Calculated properties

## TiTa5C4 in #12
r2SCAN results
stiffness matrix element C11: 465 GPa
stiffness matrix element C12: 144 GPa
stiffness matrix element C13: 184 GPa
stiffness matrix element C22: 506 GPa
stiffness matrix element C23: 160 GPa
stiffness matrix element C33: 430 GPa

## ZrNi2Pt in #63
r2SCAN results
imaginary part of the interband dielectric function at 0.5 eV: 24
imaginary part of the interband dielectric function at 0.75 eV: 26
imaginary part of the interband dielectric function at 1 eV: 27
imaginary part of the interband dielectric function at 1.25 eV: 41
imaginary part of the interband dielectric function at 1.5 eV: 43
imaginary part of the interband dielectric function at 2 eV: 33

## HfZrO in #14
r2SCAN results
Re(ε) at 633 nm: 4.3
ε2 at 633 nm: 16

## YAg5Al2 in #71
r2SCAN results
volume: 19.0 Å^3/atom

## CaAg2Al5 in #71
r2SCAN results
imaginary part of the interband dielectric function at 0.5 eV: 29
imaginary part of the interband dielectric function at 0.75 eV: 23
imaginary part of the interband dielectric function at 1 eV: 20
imaginary part of the interband dielectric function at 1.25 eV: 23
imaginary part of the interband dielectric function at 1.5 eV: 31
imaginary part of the interband dielectric function at 2 eV: 31

## ScHfNi in #62
r2SCAN results
volume: 18.5 Å^3/atom

## ivsite (Na3(HSO4)(SO4))
r2SCAN results
rate of change of the band gap with pressure: 124 meV/GPa
computed ∂Eg/∂(ln V): -4.74 eV
computed derivative of the smallest direct gap with respect to ln V: -4.71 eV
bulk modulus under hydrostatic loading: 38.3 GPa

## Cu2WTe4 in #121
r2SCAN+rVV10 results
mean net atomic charge of Cu from Bader analysis: 0.14 e
mean net atomic charge of W from Bader analysis: 0.86 e
mean net atomic charge of Te from Bader analysis: -0.29 e

## TlGeVBr6 in #149
r2SCAN+U+rVV10 results
VB effective density of states at 300 K: 9.8e+19 per cm³
E(VB) − E(VB−1) in the spin channel of the valence-band maximum: 0.43 eV
magnitude of the VBM offset between spin channels: 0.22 eV

## Er2Mg in I4/mmm
r2SCAN results
5d orbital population per Er atom (occupied states): 2.3
DOS-weighted average of E − EF over occupied Er 5d states: -1.05 eV

## TiMnRuGe in I-4m2
r2SCAN results
Vzz(Ti): -0.84 ×10²¹ V/m²
Ti quadrupolar asymmetry parameter ηQ: 0.00
Ti quadrupolar coupling constant CQ (absolute value): 5.02 MHz
highest ν_NQR(Ti): 1.08 MHz
Vzz(Mn): 3.05 ×10²¹ V/m²
Mn quadrupolar asymmetry parameter ηQ: 0.00

## Na6PbBr8 in #225
r2SCAN+rVV10 results
stiffness matrix element C11: 42.9 GPa
stiffness matrix element C12: 8.7 GPa
stiffness matrix element C44: 9.4 GPa